Calculated properties

1. Ta2HfC3 in I4/mmm: PBEsol lattice constant a 3.176 angstrom, unit-cell edge length c 13.46 angstrom, mass density 14.11 g/cm3, ⟨d_NN⟩ 2.226 angstrom, shortest interatomic distance 2.217 angstrom
2. CrSBr in Pmmn, sheet, 2 layers: rev-vdW-DF2 magnetic moment per atom 1.0 Bohr magnetons per atom
3. Ti2CaSrO6 in I-42m: PBE formation energy per atom -3.1 eV atom⁻¹
4. Cd2BaCTe in P3m1: PET-MAD-S 1.6 (machine-learned potential) elastic stiffness coefficient c44 30.84 GPa, ν_VRH 0.279, isotropic aggregate V_P 3.647 km s⁻¹, transverse wave speed c_T in a polycrystalline solid 2.018 km s⁻¹, θ_D from elastic constants 226.1 K
5. Sc3InN4 in P-43m: PBE average volume per atom 15 Å^3/atom
6. TlCl (thallium(I) chloride) in Cmcm, tellurium-for-chlorine substitution (TeCl), 1 in every 12 substituted: r2SCAN ΔE_sub 2.8 eV
7. Ge3Si3N8 in Cc, antimony-for-germanium substitution (SbGe) (site 2 of 3), 1 in every 6 substituted: PBE lattice constant a 8.131 angstrom, cell parameter along the b axis 14.18 angstrom, unit-cell edge length c 5.819 angstrom, mean dopant–neighbour distance over the 4 closest atoms 2.058 angstrom, relative change in volume per atom 2.861 %
8. MnBiSbTe4 in R3m: PET-OMat-S+D3(BJ) (machine-learned potential) arithmetic mean of the Voigt and Reuss shear moduli 18.96 GPa, E_Hill 48.78 GPa, elastic stiffness coefficient c11 66.09 GPa, elastic stiffness coefficient c12 24.40 GPa, elastic stiffness coefficient c13 27.78 GPa, elastic stiffness coefficient c33 51.95 GPa
9. TiHfNbC3 in P3m1: r2SCAN D(E) averaged from about 0.4 eV below to about 0.4 eV above E_F 0.242 states/eV per atom
10. VGaC2 in P1, tin-for-gallium substitution (Sn_Ga) (site 5 of 5), 1 in every 10 substituted: PET-OMat-S (machine-learned potential) ΔE_sub 0.2 eV
11. CoAl6 in Immm, (110) surface, 11.3 Å film: PET-OMat-S (machine-learned potential) surface energy 0.9 J m⁻²
12. Cd4CsP3 in R-3m, (11-20)-oriented surface, film 10.9 angstroms in thickness: r2SCAN electron affinity 3.6 eV
13. ε-ditungsten carbide, sulfur-for-carbon substitution (SC) (site 1 of 2), 1 in every 9 substituted: PBE ΔE_sub 2.7 eV
14. α-quartz germania in P3121, (0001)-oriented surface, film 5.7 angstroms in thickness: HSE06@PBE electron affinity 5.7 eV
15. LiH2N in P42/ncm, manganese-for-lithium substitution (MnLi), 25% Mn doping: PBE+D3(BJ) lattice constant a 3.653 angstrom, unit-cell edge length c 9.336 angstrom, mean dopant–neighbour distance over the 8 closest atoms 2.339 angstrom, relative change in volume per atom 11.85 %
16. magnesium metasilicate perovskite: PBEsol calculated widest band gap in the vicinity of the Fermi level 5.772 eV, calculated HOMO-LUMO gap 5.772 eV; vs expt.: MgSiO3 (enstatite, Pbca): band gap = 8.8 eV (300 K, normal-incidence specular reflectance)